Simulation summary

With r²SCAN+U, we obtain for K2FeVO5 in P2_1 a calculated energy gap of 3.35 eV.
With DFT-HSE06, we obtain for Pt4Se3Cl2 in I-4m2 a calculated energy gap of 1.42 eV.
With r²SCAN+U, we obtain for KCrF3 in P3121 a density ρ of 3.37 g/cc and an E_hull (compound itself excluded from the hull) of 45 meV per atom.
With DFT-PBE, we obtain for CaMgIn in P-62m a density ρ of 3.57 g/cc, an E_hull (compound itself excluded from the hull) of -14 meV per atom, a cohesive energy per atom of 2.24 eV/atom and a N(EF) of 0.61 per eV per atom.
Calculations on Ba4CoO5 in Cmcm with r²SCAN+U yield a volume of 19.3 Å3/atom.
Calculations on VNiB in Pnma with DFT-r2SCAN yield a bulk elastic modulus of 280 GPa.
With DFT-r2SCAN, we obtain for Ca2Fe3O8 in C2 (element: Fe) a site-to-site spread in ⁵⁷Fe isomer shift (δ_max − δ_min) of 0.63 mm/s and a ΔEQ(⁵⁷Fe) of 0.73 mm/s.
With DD-r²SCANH, we obtain for NaHPO3F in Cc a DD-r2SCANH minimum direct gap minus fundamental gap of 0.11 eV.
With r²SCAN+rVV10, we obtain for Tl3InAs2 in Ibam a net magnetization of 0.00 μB/atom.
Calculations on sodium tetrafluoroaluminate in Cmcm with PBE0 yield a heat of formation of -3.50 eV/atom.
Calculations on B19 WIr in Pmma with DFT-r2SCAN yield a G of 195 GPa and a Young's modulus (Y) of 496 GPa.
With DFT-HSE06, we obtain for TaNBr2 in P2_1/m a volume of 34.7 Å3/atom.